With G₀W₀@r2SCAN, we obtain for RbBO2 in R-3c a minimum direct G0W0 band gap (r2SCAN starting point) of 7.31 eV and a direct QP gap minus fundamental QP gap (G_0W_0 from r2SCAN) of 0.00 eV.